unsupported 6-cation-layer (001) slab cleaved from ferroelectric o-Hf0.5Zr0.5O2 (Pca21), polar axis c, Hf and Zr in alternate planes, 1×2 cell, with 2 × (OH⁻ added on the positive face and H⁺ added on the negative face), doped with 1 Sr for Hf and 1 O vacancy per 53 Å² cell, dopants in the middle layers by one-shot HSE06 on r2SCAN+rVV10 orbitals and geometries (remark: not checked against measurements; the doped film is only metastable) → solution energy (taking up rock-salt SrO and giving off monoclinic HfO2) -0.192 eV per Sr
a free-standing (101) film of 6 cation layers cut from tetragonal (P42/nmc) ZrO2, indexed on a 3.6 × 3.6 × 5.2 Å cell, bare, doped with 1 Sr for Zr and 1 O vacancy per 45 Å² cell, dopants in the middle layers by r2SCAN+rVV10 (remark: not checked against measurements; the doped film is only metastable) → solution energy (taking up rock-salt SrO and giving off monoclinic ZrO2) 0.267 eV per Sr, magnitude of the change on doping in the vacuum-level step 0.15 eV